First-principles data

r²SCAN run on orthorhombic Mo₆VTa₅ (space group Immm, no. 71) (remark: metallic, and in good metals electrons carry most of the heat) finished: B/G = 3.12, longitudinal speed of sound = 5.11 km s⁻¹, shear sound velocity = 2.42 km s⁻¹, vm = 2.73 km s⁻¹, Debye temperature θD = 320 K, lower limit of lattice thermal conductivity = 0.86 W/m·K
r²SCAN run on Sc2Mg3Zr (space group P4/mmm) finished: avg. Bader charge (Sc) = 0.95 e, avg. Bader charge (Mg) = 0.15 e, avg. Bader charge (Zr) = -2.34 e